Calculated properties

Within RPBE on r2SCAN geometries, vacancy-assisted Ag migration in cubic nickel monoaluminide (NiAl) (space group Pm-3m) (on Ni's site, paired with a vacancy of Ni) (remark: the same calculation in r2SCAN missed its lab check; an upper bound) is found to have a Q at fixed vacancy concentration of 2.32 eV.
Within optB86b-vdW on r2SCAN geometries, vacancy-assisted Ge migration in cubic scandium trialuminide (Al3Sc) (space group Pm-3m) (on Al's site, paired with a vacancy of Al) (remark: the same calculation in r2SCAN missed its lab check) is found to have a Q at fixed vacancy concentration of 0.83 eV.